PBE0 run on AlN in F-43m finished: highest zone-centre mode frequency (LO/TO splitting included) = 918 cm^-1, ω_LO(Γ) = 918 cm^-1 [experiment: zone-centre LO phonon = 902 cm⁻¹ (zincblende)]
r2SCAN meta-GGA run on perovskite potassium magnesium fluoride in No. 221 finished: highest zone-centre mode frequency (LO/TO splitting included) = 567 cm^-1
r²SCANh run on m-gallium telluride finished: highest zone-centre mode frequency (LO/TO splitting included) = 287 cm^-1
PBE+D3 run on beta-potassium chromate finished: highest zone-centre mode frequency (LO/TO splitting included) = 962 cm^-1
PBE0 run on hexagonal beryllium in No. 194 (remark: the same as without the splitting, since it has no polar mode) finished: highest zone-centre mode frequency (LO/TO splitting included) = 715 cm^-1
PBEsol, harmonic, on the crystal relaxed again in that run on orthorhombic silver tungstate in No. 34 finished: highest zone-centre mode frequency (LO/TO splitting included) = 870 cm^-1
DFT (PBEsol) run on Ta3N5 in Cmcm finished: highest zone-centre mode frequency (LO/TO splitting included) = 934 cm^-1
r²SCAN+D4 run on cubic potassium fluoride in No. 225 finished: highest zone-centre mode frequency (LO/TO splitting included) = 327 cm^-1, ω_LO(Γ) = 327 cm^-1 [experiment: zone-centre LO phonon = 326 cm⁻¹ (cubic)]
PBEsol, harmonic, on the crystal relaxed again in that run on monoclinic Bi2 Mo2 O9 in No. 14 finished: highest zone-centre mode frequency (LO/TO splitting included) = 907 cm^-1
DFT (PBE) run on 1T-titanium diselenide (remark: the same as without the splitting, since it is a metal in PBE) finished: highest zone-centre mode frequency (LO/TO splitting included) = 287 cm^-1
MS2 run on rock-salt indium monotelluride (remark: the same as without the splitting, since it is a metal in MS2) finished: highest zone-centre mode frequency (LO/TO splitting included) = 91.6 cm^-1
B3LYP run on Li3NiCoMnO6 in C2 finished: highest zone-centre mode frequency (LO/TO splitting included) = 688 cm^-1
optB88-vdW run on AlB2-type MgB2 in P6/mmm (remark: the same as without the splitting, since it is a metal in optB88-vdW) finished: highest zone-centre mode frequency (LO/TO splitting included) = 684 cm^-1
HSEsol run on Ti2InC MAX phase (remark: the same as without the splitting, since it is a metal in HSEsol) finished: highest zone-centre mode frequency (LO/TO splitting included) = 671 cm^-1
PBEsol, harmonic, on the crystal relaxed again in that run on zircon-type lutetium orthovanadate in No. 141 finished: highest zone-centre mode frequency (LO/TO splitting included) = 955 cm^-1
DFT (PBEsol) run on kyawthuite (BiSbO4) in C2/c finished: highest zone-centre mode frequency (LO/TO splitting included) = 733 cm^-1